DFT results

When Bi_Sn (site 2 of 4) in Sn₄GeS₄Se₆ (P3m1) (substitution level 1/12) is calculated with rVV10, the ΔE_sub is 0.78 eV.
We ran LDA on Br substituting for S in CuBS2 (I-42d) (1 in 16) (remark: doubtful: it includes the strain energy of another functional's geometry) and found that its ΔE_sub is 2.18 eV.
When Bi_Sn in LaRhSn (P31m) (substitution level 1/9) is calculated with HSE06, the ΔE_sub is 0.01 eV.
When Se_O (5-fold site) in Mg₆ZrO₈ (Fm3̄m) (substitution level 1/32) is calculated with PBEsol, the ΔE_sub is 4.68 eV.